Computed values

MACE-MPA-0+D3(BJ) (machine-learned potential) gives a Ba2SiO2S2(010) slab in P21/m, monoclinic (film thickness 15.1 Å) a surface formation energy of 0.67 J/m2.
EAM (force field) predicts that an AgCu2(11-20) slab in P3112, trigonal (film thickness 8.4 Å) has a surface formation energy of 1.18 J/m2.
DFT (PBEsol) gives the (001) surface of AuO in C2/c (5.1 Å film) a surface formation energy of 1.03 J/m2.
HSE06 hybrid DFT predicts that a Ba2Ir2BGe2(010) slab in C2/m, monoclinic (film thickness 8.6 Å) (remark: doubtful: it includes the strain energy of another functional's geometry) has a surface formation energy of 1.13 J/m2.